At the DFT (LDA) level, a 5-layer stack of WS2 in AbA CaC AbA BaB AbA stacking (stacking sequence read from the bottom up, capital letters denote anions) (remark: not checked against measurements) shows an interlayer spacing between layers 1 and 2 from the bottom (nearest atomic planes) of 2.938 angstrom, an interlayer spacing between layers 2 and 3 from the bottom (nearest atomic planes) of 2.942 angstrom, an interlayer spacing between layers 3 and 4 from the bottom (nearest atomic planes) of 2.952 angstrom and an interlayer spacing between layers 4 and 5 from the bottom (nearest atomic planes) of 2.949 angstrom.
At the r2SCAN+rVV10 level, a 4-layer stack of InSe in AbbA CaaC AccA CaaC stacking (stacking sequence read from the bottom up, capital letters denote anions) shows an interlayer spacing between layers 1 and 2 from the bottom (nearest atomic planes) of 3.121 angstrom, an interlayer spacing between layers 2 and 3 from the bottom (nearest atomic planes) of 3.163 angstrom and an interlayer spacing between layers 3 and 4 from the bottom (nearest atomic planes) of 3.169 angstrom.
At the optB86b-vdW level, AbA-BcB-AbA-stacked 3-layer WSe<sub>2</sub> (stacking sequence read from the bottom up, capital letters denote anions) (remark: not checked against measurements) shows an interlayer spacing between layers 1 and 2 from the bottom (nearest atomic planes) of 3.196 angstrom and an interlayer spacing between layers 2 and 3 from the bottom (nearest atomic planes) of 3.196 angstrom.
At the r2SCAN+rVV10 level, 4-layer MoSe<sub>2</sub> with AbA BaB AbA BaB stacking (stacking sequence read from the bottom up, capital letters denote anions) shows an interlayer spacing between layers 1 and 2 from the bottom (nearest atomic planes) of 3.255 angstrom, an interlayer spacing between layers 2 and 3 from the bottom (nearest atomic planes) of 3.249 angstrom and an interlayer spacing between layers 3 and 4 from the bottom (nearest atomic planes) of 3.255 angstrom.
According to DFT (LDA), a 5-layer stack of BN in Ab Bc Ca Ac Ba stacking (stacking sequence read from the bottom up, capital letters denote anions) (remark: not checked against measurements) has an interlayer spacing between layers 1 and 2 from the bottom (nearest atomic planes) of 3.228 angstrom, an interlayer spacing between layers 2 and 3 from the bottom (nearest atomic planes) of 3.234 angstrom, an interlayer spacing between layers 3 and 4 from the bottom (nearest atomic planes) of 3.260 angstrom and an interlayer spacing between layers 4 and 5 from the bottom (nearest atomic planes) of 3.229 angstrom.
At the r2SCAN+rVV10 level, a 5-layer stack of MoS2 in AbA CaC BcB CaC AbA stacking (stacking sequence read from the bottom up, capital letters denote anions) shows an interlayer spacing between layers 1 and 2 from the bottom (nearest atomic planes) of 3.102 angstrom, an interlayer spacing between layers 2 and 3 from the bottom (nearest atomic planes) of 3.094 angstrom, an interlayer spacing between layers 3 and 4 from the bottom (nearest atomic planes) of 3.094 angstrom and an interlayer spacing between layers 4 and 5 from the bottom (nearest atomic planes) of 3.102 angstrom.
According to rev-vdW-DF2, a 4-layer stack of GaS in AbbA BccB AbbA BccB stacking (sites lettered from the bottom, anions in capitals) (remark: not checked against measurements) has an interlayer spacing between layers 1 and 2 from the bottom (nearest atomic planes) of 3.134 angstrom, an interlayer spacing between layers 2 and 3 from the bottom (nearest atomic planes) of 3.130 angstrom and an interlayer spacing between layers 3 and 4 from the bottom (nearest atomic planes) of 3.135 angstrom.
At the optB86b-vdW level, the AbA BaB AbA polytype of 3-layer H-MoTe<sub>2</sub> (stacking sequence read from the bottom up, capital letters denote anions) (remark: not checked against measurements) shows an interlayer spacing between layers 1 and 2 from the bottom (nearest atomic planes) of 3.409 angstrom and an interlayer spacing between layers 2 and 3 from the bottom (nearest atomic planes) of 3.409 angstrom.
According to DFT (LDA), a 3-layer stack of WSi2N4 in AbBcBbA BcCaCcB CaAbAaC stacking (stacking sequence read from the bottom up, capital letters denote anions) (remark: not checked against measurements) has an interlayer spacing between layers 1 and 2 from the bottom (nearest atomic planes) of 3.000 angstrom and an interlayer spacing between layers 2 and 3 from the bottom (nearest atomic planes) of 3.000 angstrom.
According to rev-vdW-DF2, a stack of α-In2Se3-type Ga2Se3 (fourfold side down), α-In2Se3-type Ga2Se3 (fourfold side up) and α-In2Se3-type Ga2Se3 (fourfold side down) (bottom to top) in AbBcA BcAaB AbBcA stacking (stacking sequence read from the bottom up, capital letters denote anions) (remark: not checked against measurements) has an interlayer spacing between layers 1 and 2 from the bottom (nearest atomic planes) of 3.027 angstrom and an interlayer spacing between layers 2 and 3 from the bottom (nearest atomic planes) of 3.252 angstrom.
According to rev-vdW-DF2, a stack of α-In2Se3 (fourfold side down), α-In2Se3 (fourfold side up) and α-In2Se3 (fourfold side down) (bottom to top) in AbBcA CaBbC AbBcA stacking (sites lettered from the bottom, anions in capitals) (remark: not checked against measurements) has an interlayer spacing between layers 1 and 2 from the bottom (nearest atomic planes) of 3.010 angstrom and an interlayer spacing between layers 2 and 3 from the bottom (nearest atomic planes) of 2.955 angstrom.
According to r2SCAN+rVV10, a stack of MoSe2, WSe2 and WSe2 (bottom to top) in AbA BcB AbA stacking (bottom-up stacking notation, uppercase anions, strained into a commensurate 1×1 cell) (remark: not checked against measurements) has an interlayer spacing between layers 1 and 2 from the bottom (nearest atomic planes) of 3.270 angstrom and an interlayer spacing between layers 2 and 3 from the bottom (nearest atomic planes) of 3.282 angstrom.